Simulation summary

Calculations on a (101) slab of Ir2FeTi3 in P4/mmm, No. 123 (film 14.0 angstroms in thickness) with HSE06 (remark: doubtful: it includes the strain energy of another functional's geometry) yield a surface energy of 2.87 J/m2. Calculations on a (100) slab of CrInO3 in Pnma, No. 62 (film 10.7 angstroms in thickness) with vdW-DF2 (remark: not the ground state; doubtful: it includes the strain energy of another functional's geometry) yield a surface energy of 1.38 J/m2. With r2SCAN+D3(BJ)+SOC, we obtain for a (11-20) slab of RuMoGe in P-6m2, No. 187 (film 8.4 angstroms in thickness) (remark: doubtful: it includes the strain energy of another functional's geometry) a surface energy of 2.75 J/m2. Calculations on the (100) surface of Pd3Au2AgSn6 in C2/m (13.2 Å film) with HISS (remark: doubtful: it includes the strain energy of another functional's geometry) yield a surface energy of 0.96 J/m2. With r2SCAN, we obtain for the (110) surface of Hf3Zr2CN4 in I4mm (9.1 Å film) a surface energy of 1.59 J/m2. With r2SCAN, we obtain for a (10-10) slab of GaHf6Sb2 in P-62m, No. 189 (film 19.4 angstroms in thickness) a surface energy of 1.73 J/m2. With GAM, we obtain for a (110) slab of AlKFr2Cl6 in Fm-3m, No. 225 (film 15.0 angstroms in thickness) (remark: doubtful: it includes the strain energy of another functional's geometry) a surface energy of 0.23 J/m2. Calculations on a (110) slab of W5Ta3 in P4/mmm, No. 123 (film 9.0 angstroms in thickness) with HSE06 (remark: doubtful: it includes the strain energy of another functional's geometry) yield a surface energy of 3.39 J/m2. Calculations on a (100) slab of Ni2PdTi2 in P4/mbm, No. 127 (film 10.1 angstroms in thickness) with EAM (force field) yield a surface energy of 1.53 J/m2. Calculations on a (110) slab of PdMg5 in P4/mmm, No. 123 (film 9.1 angstroms in thickness) with PBEsol yield a surface energy of 0.89 J/m2. With PBEsol, we obtain for a (010) slab of Pd2CoHf6 in Amm2, No. 38 (film 13.7 angstroms in thickness) a surface energy of 1.64 J/m2. With r2SCAN, we obtain for a (11-20) slab of ZrHfCN in P3m1, No. 156 (film 6.4 angstroms in thickness) a surface energy of 2.89 J/m2. With PET-MAD-S 1.6 (machine-learned potential), we obtain for a (11-20) slab of ordered MgSe0.25Te0.75 in R3m, No. 160 (film 6.7 angstroms in thickness) a surface energy of 0.42 J/m2. Calculations on the (001) surface of AuSn2 in C2/c (4.3 Å film) with PBEsol yield a surface energy of 0.65 J/m2. Calculations on a (100) slab of ordered In0.8Al0.2Sb in I-4m2, No. 119 (film 9.1 angstroms in thickness) with BEEF-vdW (remark: doubtful: it includes the strain energy of another functional's geometry) yield a surface energy of 0.40 J/m2. Calculations on a (100) slab of Zn2NiSc3 in Cmmm, No. 65 (film 11.6 angstroms in thickness) with PBEsol yield a surface energy of 1.36 J/m2. With r2SCAN+rVV10, we obtain for the (11-20) surface of Cd2HgO3 in R-3m (6.8 Å film) a surface energy of 0.93 J/m2. With HSE06, we obtain for a (001) slab of Ga4YMg2 in C2/c, No. 15 (film 5.7 angstroms in thickness) (remark: doubtful: it includes the strain energy of another functional's geometry) a surface energy of 0.88 J/m2. With r2SCAN, we obtain for a (110) slab of NbTiC2 in P4/mmm, No. 123 (film 8.8 angstroms in thickness) a surface energy of 1.55 J/m2. Calculations on a (100) slab of NiPt2Fe in I-4m2, No. 119 (film 3.7 angstroms in thickness) with PBEsol+SOC (remark: doubtful: it includes the strain energy of another functional's geometry) yield a surface energy of 2.32 J/m2. With PBEsol, we obtain for a (10-10) slab of Zr8NO2 in P-3m1, No. 164 (film 5.8 angstroms in thickness) a surface energy of 1.59 J/m2. Calculations on the (001) surface of Y2Sc5N7 in C2/m (14.3 Å film) with HISS+SOC (remark: doubtful: it includes the strain energy of another functional's geometry) yield a surface energy of 1.97 J/m2. With r2SCAN, we obtain for the (11-20) surface of NaTl2CrCl6 in P-3m1 (10.3 Å film) a surface energy of 0.13 J/m2. With PBEsol, we obtain for the (10-10) surface of Zr2MoB6 in P6/mmm (9.3 Å film) a surface energy of 2.85 J/m2. Calculations on a (10-10) slab of SnPtMg in P-62m, No. 189 (film 4.3 angstroms in thickness) with HSE06 (remark: doubtful: it includes the strain energy of another functional's geometry) yield a surface energy of 1.07 J/m2. With r2SCAN, we obtain for a (010) slab of PtIr5 in Cmmm, No. 65 (film 11.6 angstroms in thickness) a surface energy of 3.36 J/m2. Calculations on a (110) slab of CoRuZrSc in P4mm, No. 99 (film 9.0 angstroms in thickness) with MACE-MPA-0 (machine-learned potential) yield a surface energy of 1.74 J/m2. With r2SCAN, we obtain for a (11-20) slab of AlAu6La2 in P-3m1, No. 164 (film 12.5 angstroms in thickness) a surface energy of 0.92 J/m2. With SevenNet-l3i5 (machine-learned potential), we obtain for the (010) surface of Cd2Zn3S5 in Cm (5.8 Å film) a surface energy of 0.41 J/m2. With HSE12s, we obtain for a (010) slab of Bi2Te2Se in P21/m, No. 11 (film 6.5 angstroms in thickness) (remark: doubtful: it includes the strain energy of another functional's geometry) a surface energy of 0.26 J/m2. Calculations on the (110) surface of Co4ZnAl5 in P4/mmm (8.0 Å film) with r2SCAN yield a surface energy of 1.97 J/m2. Calculations on the (001) surface of CaNbO3 in Pnma (10.9 Å film) with r2SCAN yield a surface energy of 1.37 J/m2.